Computed values

Within MACE-MPA-0 (machine-learned potential), Hf2WVO8 [C2/m] (biaxially strained by -1% in the (001) plane) is found to have an atomic volume of 12.2 Å³/atom.

Within DFT (r2SCAN), HfSiO4 (hafnium orthosilicate) [Fmmm] (uniaxial strain ε = -0.8% along [010]) is found to have a longest Hf bond length in the first coordination shell of 1.937 angstrom and an average Poisson strain of 0.322 %.

Within PET-MAD-S 1.6 (machine-learned potential), Co2C (dicobalt carbide) [Pnnm] (strained +1.5% in shear between [001] and [010]) is found to have a strain energy per atom of 0.608 meV atom⁻¹ and a σ_shear of 1.453 GPa.

cubic aluminium phosphide (biaxially strained by +3% in the (111) plane) was studied in GW (G₀W₀@PBE), where its calculated energy gap equals 2.11 eV. In the lab, unstrained AlP (zinc blende, F-43m) shows a band gap of 2.43 eV (298 K).